Simulation summary

crystal & symmetry & system & theory & remark & result \\
\hline
Rb$_2$LiCrBr$_6$ (10$\bar{1}$0) & P$\bar{3}$m1, trigonal & 6.3 Å thin film & MS1 & - & ionisation energy 5.96 eV \\
NbWO$_4$ & I4$_1$md, tetragonal & - & r²SCAN+rVV10 & - & computed band-gap energy 0.00 eV \\
CuAgTlAlS$_4$ & I$\bar{4}$, tetragonal & - & LDA & - & Hill shear modulus 23.14 GPa; E$_{Hill}$ 63.01 GPa; single-crystal elastic constant C11 96.15 GPa; single-crystal elastic constant C12 67.87 GPa; single-crystal elastic constant C13 66.06 GPa; single-crystal elastic constant C33 91.29 GPa \\
CrPd$_5$P & P4/mmm, tetragonal & - & HSE06 & - & DOS within ~0.4 eV of E$_F$ 0.306 states/eV per atom; spin polarization near E$_F$ 46.18 %; largest on-site spin moment 3.722 Bohr magnetons \\
Cu$_3$Sn (111) & Pm$\bar{3}$m, cubic & 8.8 Å thin film & rMS-RPBEl & doubtful: it includes the strain energy of another functional's geometry & surface energy σ 0.77 J m-2 \\
Sc$_3$SiSe & P2$_1$/m, monoclinic & - & LDA & - & DOS within ~0.2 eV of E$_F$ 1.083 states/eV per atom \\
LaOsGe$_3$ (100) & I4mm, tetragonal & 13.2 Å thin film & HSE06 & - & E$_{vac}$ − E$_F$ 4.17 eV \\
CuIn$_2$S$_2$Se$_2$ & C2, monoclinic & - & HSE06 & - & DOS within ~0.4 eV of E$_F$ 0.553 states/eV per atom \\
TiCuSb (100) & I4/mmm, tetragonal & 11.6 Å thin film & SG4 & - & E$_{vac}$ − E$_F$ 4.28 eV \\
K2NaTiOF5 & I4mm & (100) surface, 11.7 Å film & HSE12s & - & ionisation energy 8.33 eV \\
SrIr2Si2 & I4/mmm & neutral N interstitial, 25-atom cell & HSE06 & - & DOS within ~0.4 eV of E$_F$ 0.239 states/eV per atom \\
InAuCuBi (11$\bar{2}$0) & P3m1, trigonal & 8.7 Å thin film & rev-vdW-DF2 & doubtful: it includes the strain energy of another functional's geometry & surface energy σ 0.79 J m-2 \\
Ta2VW3 & P4/mmm & - & PET-OMat-S (machine-learned potential) & without LO-TO splitting & highest Γ-point phonon frequency 289 cm-1 \\
LuBiO$_4$ (010) & C2/c, monoclinic & 5.5 Å thin film & HSEsol+SOC & - & ionisation energy 8.11 eV \\
CaTcF$_6$ & Fm$\bar{3}$m, cubic & - & r²SCAN & - & atomic volume 18.2 Å3/atom \\
PbSnSTe & P$\bar{1}$, triclinic & neutral interstitial H, 32-atom supercell, referenced to the pure elements & r²SCAN+SOC & doubtful: it includes the strain energy of another functional's geometry & defect formation energy 0.84 eV \\
C$_3$NH$_5$Br & P$\bar{1}$, triclinic & two-dimensional crystal, 2 layers thick & LDA & - & electron affinity (EA) 3.30 eV \\
Y$_5$PdAl$_4$ (110) & P4/mmm, tetragonal & 10.0 Å thin film & GGA-PBEsol & - & surface energy σ 1.25 J m-2 \\
Mg$_3$GaAlN$_4$ & Cc, monoclinic & neutral vacant Mg site (site 1 of 3), supercell size: 36 atoms & GGA-PBEsol & doubtful: a label or description may not fit the structure that was computed & mean outward relaxation of the nearest neighbours around the defect 0.038 Å; maximum host-atom displacement 2.292 Å \\
W$_7$Mo$_5$ & Cmmm, orthorhombic & neutral W on the Mo site (site 3 of 3), supercell size: 24 atoms & r²SCAN & - & DOS within ~0.4 eV of E$_F$ 0.504 states/eV per atom \\
Ti$_3$C$_2$O (010) & C2/m, monoclinic & 4.5 Å thin film & HSE06 & doubtful: it includes the strain energy of another functional's geometry & surface energy σ 2.74 J m-2 \\
Ag2CdGeTe3S & P1 & - & PET-OMat-S (machine-learned potential) & - & formation enthalpy -0.22 eV per atom \\
Na2ZnGeO4 & Pc & neutral Na vacancy (site 2 of 2), 32-atom cell & r²SCAN & - & net spin magnetisation per cell 1 Bohr magnetons; largest on-site spin moment 0.125 Bohr magnetons \\
MgAuZn$_2$ & I4/mmm, tetragonal & - & GGA-PBEsol & - & DOS within ~0.2 eV of E$_F$ 0.208 states/eV per atom; Fermi velocity averaged over the Fermi surface 10.68 10⁵ m/s; Hill shear modulus 35.26 GPa; E$_{Hill}$ 94.27 GPa; single-crystal elastic constant C11 138.5 GPa; single-crystal elastic constant C12 76.49 GPa \\